Calculated properties

[HISS + one-dimensional multiphonon theory with HSE06 coupling] indium gallium zinc oxide (P2/m), W incorporated on the In sublattice, with an ordered cation distribution, In sublattice site surrounded by 6 O at 2.19 Å on average, net spin moment 0 μB when the charge is +3 and 1 μB when it is +2 (remark: near or past the s-wave limit, so it only shows fast capture; such values missed their lab check badly, and real capture can be far faster): electron capture cross section by direct multiphonon emission at 300 K for the defect in charge state +3 = 2e-13 cm²
[rev-vdW-DF2] Ru lattice-matched in-plane to an Pd(100) substrate (remark: the same calculation in r2SCAN+rVV10 missed its lab check on wetting): differential formation energy per atom of monolayer 1, unstrained bulk metal reference (wetting if negative) = 1.13 eV, energy per atom to add ML 2, referenced to strain-free bulk metal = -0.25 eV, energy per atom to add ML 3, referenced to strain-free bulk metal = 0.38 eV, γ(1 ML/substrate) − γ(bare substrate), with μ_metal = E_bulk = 2.35 J/m², first-layer binding energy per atom with respect to isolated gas-phase atoms (positive if bound) = 6.03 eV, burial energy per atom of the first monolayer, below the substrate's top layer = -0.79 eV
[rev-vdW-DF2] CoCl2 adsorbed on the Co/Si termination of CoSi2(110) (remark: this method missed its lab check): adsorption energy (negative values indicate binding) = -3.52 eV, formation energy E_f with respect to solid cobalt and gaseous HCl and H2 = -2.02 eV
[PBEsol ΔSCF on r2SCAN+rVV10 geometries] α-cristobalite-type SiO2(101) with a surface NH2 concentration of 4.9 × 10¹⁸ m⁻², surface N atom (bonded to H and Si, and to Si of the adsorbate; level with the adsorbate-free surface's top heavy atom) beside the adsorbed product of the step N-H* + SiMe3(NMe2) → N-SiMe3* + HNMe2, adsorbed at a surface density of 0.61 × 10¹⁴ per cm² (remark: its lab check passed, but had no case like this; one of several forms of this termination; the surface is metastable, as it has a lower form; the product may have lower forms): N 1s BE (vs. E_vac of the adsorbate-free surface, one-point calibration to experiment) = 402.14 eV
[ωB97M-V//r2SCAN+rVV10] CHF3 on a-Si3N4 with 4.3 NH2 and 4.3 NH per nm², 0.86 intact molecules per nm² (remark: not checked against measurements; one small patch, and a learned potential made the glass; the surface is metastable, as it has a lower form): E_ads (negative for stable adsorption) = -0.59 eV
[r2SCAN] corundum (aluminum(III) oxide), Hf incorporated on the Al sublattice, ground-state configuration in each charge state (remark: not checked against measurements): defect relaxation volume in charge state +1 at EF = E_VBM = 10.3 Å^3, relaxation volume at charge +1, Fermi level at the bottom of the conduction band = 18.2 Å^3, formation energy shift per percent of tensile biaxial (001) strain, q = +1, at EF = EV = -204 meV/%, rate of change of formation energy with axial tensile strain, stress applied along [100] only, charge +1, electron chemical potential at the valence band maximum = -72 meV/%
[ωB97M-V/SMD//B3LYP-D4 with 12 explicit outer waters] formation of [Ta(C2O4)(OH)3(H2O)] from [TaO(OH)3(H2O)2] and C2H2O4 in aqueous solution with release of 2 H2O, ligand, in any protonation state: oxalate (remark: not checked against measurements, and ωB97M-V/SMD's mean absolute error on binding constants is 1.8 log units): logarithm of the equilibrium constant (log_10 K) at 25 °C = 6.2, standard reaction Gibbs energy at 25 °C = -35.3 kJ mol⁻¹
[PBE0-D3(BJ) on r2SCAN+rVV10 geometries] Si4O5N2 in non-crystalline form, reaction Si-O + NH3 → Si-NH2 + H-O of one molecule with one Si-O bond, lowest among the bonds of this kind examined (remark: the same calculation in r2SCAN+rVV10 missed its lab check on reaction energies; a learned potential made the glass): E(product) − E(empty glass) − E(free molecule) = -0.76 eV
[one-shot HSE06 on r2SCAN+rVV10 orbitals and geometries] a free-standing (0001) film of 4 cation layers cut from wurtzite (P63mc) AlN, 2×2 cell, with 3 × (F⁻ added on the positive face and H⁺ added on the negative face) per 33 Å² cell (remark: not checked against measurements; rough, as the bare film leaves this phase): ΔE per surface charge pair added by HF uptake, vs. the bare slab (negative if favorable) = -3.120 eV
[r2SCAN+rVV10] atomic N adsorbed on Si(111), with one CH3 on each top Si atom, adsorbate surface density 0.87 × 10¹⁸ m⁻² (remark: a bond of the surface opens; some Bader basins are ill defined): Bader charge on the adsorbate (net, positive for electron loss) = -2.45 e
[RPBE//rev-vdW-DF2] CH3CH2C(O)CHCCHCH + O → CH3CH2C(O)CHCCHC + OH reaction with all species adsorbed on Ir(211) (remark: not checked against measurements): reaction energy relative to isolated adsorbed species, without coadsorbate interactions = -0.01 eV
[transition-state theory on optB88-vdW//r2SCAN+rVV10] bare Mo(110) surface, reaction MoCl5 → MoCl4* + Cl* at a full inhibitor layer of benzaldehyde (bound by benzaldehyde → C7H5O* + ½ H2; 2.0 per nm²), lateral cell area 1.54 nm², under 10 Pa of gas (remark: not checked against measurements; an upper limit; other bonds change too; the inhibitors move aside, over an unknown barrier; with estimated vibrations): log10 of net reaction events per site per second at 250 °C, disregarding competing reactions = 4.1, log10 of net reaction events per site per second at 400 °C, disregarding competing reactions = 4.1, log10 of net reaction events per site per second at 550 °C, disregarding competing reactions = 4.0